Calculated properties

Within r²SCAN, W on B's site in Al7BN8 [Cm] (an ordered alloy) is found to have a shortest W–N bond length, q = -1 of 2.14 Å and a distance of the W atom from the lattice site, charge -1 of 0.31 Å.